First-principles data

As vacancy near the interface of Al2O3 on cation-terminated In0.5Ga0.5As(001), in In0.5Ga0.5As, 7.9 Å from Al2O3/In0.5Ga0.5As interface 2, lower cation-terminated In0.5Ga0.5As(001) face, site coordinated by 2 Ga and 2 In / TASK (remark: one site in one model; the same calculation in HSE06 missed its lab check) / +1/-1 trap level above the In0.5Ga0.5As valence band edge 0.61 eV